DFT results

## Cr2PdO6 (No. 58)
r²SCAN results
mean atomic volume: 10.2 Å³/atom

## Al32AsN31 (No. 215)
r²SCAN results
total magnetic moment per atom: 0.00 μB/atom